Simulation summary

Calculations on neutral interstitial hydrogen (Hᵢ) in IrSn₄ (space group C2/m, No. 12) (Ir-rich limit, 30-atom supercell) with vdW-DF2 (remark: doubtful: it includes the strain energy of another functional's geometry) yield a formation energy of 1.10 eV. Calculations on a substitutional cobalt impurity at the iron site (Co_Fe) in a sheet of YFeF₆ (x_Co = 16.7%) with HSE12 yield a computed widest DOS gap near the Fermi level E_F of 4.818 eV, a computed energy gap between occupied and unoccupied states of 4.818 eV, a M_tot per cell of 29 μ_B and a max. atomic spin moment m_s of 4.399 μ_B. With PET-OMAD-S (machine-learned potential), we obtain for the (101) facet of rutile-type CaCl₂ (3.5 Å thin film) a surface energy γ of 0.33 J/m^2. With LDA+U, we obtain for the (110) surface of Rb2VF2Cl4 (space group C2/m) (11.2 Å film) a max. atomic spin moment m_s of 1.014 μ_B. Calculations on Ag3SiTe4 (space group Pmn21) with MACE-MPA-0 (machine-learned potential) yield a G_H of 8.44 GPa, an E_VRH of 23.37 GPa, a Poisson's ratio ν_H in the Hill approximation of 0.384, a polycrystalline longitudinal sound velocity of 2.818 km s⁻¹, a S-wave velocity of the polycrystalline material of 1.224 km s⁻¹ and a Θ_D (elastic) of 130.0 K. Calculations on neutral interstitial bismuth (Biᵢ) in BiSb₅Se₆Te₃ (space group P1, No. 1) (calculated in a cell of 30 atoms) with HSE06+D3(BJ) yield a computed energy gap between occupied and unoccupied states of 0.000 eV. With r2SCAN+SOC, we obtain for B substituting for Cu in La2Cu2O5 (space group Pbam) (1 in 8) a substitution energy E_sub of -3.45 eV. Calculations on W substituting for Si in BaSi2 (space group P6/mmm) (1 in 24) with DFT-r2SCAN yield a cell length a of 4.134 Å, a lattice parameter c of 5.158 Å, a mean distance between the dopant and its 3 nearest neighbours of 2.386 Å and a ΔV/V (per-atom volumes) of 1.869 %. Calculations on AgAuSn2Sb2 (space group Pca21) with DFT-r2SCAN yield a computed E_g of 0.00 eV. With DFT-PBEsol, we obtain for Cs₂HgBr (space group Cmcm, No. 63) a computed E_g of 0.00 eV. With DFT-PBEsol, we obtain for the (11-20) surface of MgRh4Zn3 (space group R-3m) (8.5 Å film) a computed E_g of 0.00 eV. Calculations on a substitutional platinum impurity at the copper site (Pt_Cu) in Cu₂HgGeSSe₃ (space group Cm, No. 8) (sublattice concentration 1/8) with MACE-MPA-0 (machine-learned potential) yield a substitution energy E_sub of 0.92 eV. Calculations on the (112̄0) facet of YGaSe₂ (space group R3̄m, No. 166) (4.0 Å thin film) with BEEF-vdW (remark: doubtful: it includes the strain energy of another functional's geometry) yield a surface energy γ of 0.46 J/m^2. Calculations on a (010) slab of Au₂Ag₆Sb (ca. 13 Å thick, in the ordered crystal's own setting, outermost Ag sites occupied by Cd) with DFT-r2SCAN yield a computed E_g of 0.00 eV. Calculations on the (100) surface of Ag2Zn2Sn (space group P4/mbm) (11.8 Å film) with DFT-HSE06 yield a computed E_g of 0.00 eV. Calculations on the (101) facet of CdS (space group P4₂/mnm, No. 136) (10.7 Å thin film) with DFT-HSE06 yield a computed E_g of 2.60 eV. Experimentally, bulk CdS (β) has a band gap of 2.5 eV (single crystal).